harmonic transition-state theory on optB88-vdW//rev-vdW-DF2 gives the ring-opening step cyclo[CH(O)CHCHCHCH]* -> CHCHCHCHCHO* on the Ir(111) surface (remark: the same calculation in rev-vdW-DF2 missed its lab check on barriers) a log10 of the forward rate constant in s⁻¹ (200 °C) of 5.7, a log10 of the forward rate constant in s⁻¹ (300 °C) of 7.1, a log10 of the forward rate constant in s⁻¹ (400 °C) of 8.1 and a log10 of the backward rate constant in s⁻¹ (300 °C) of 6.0.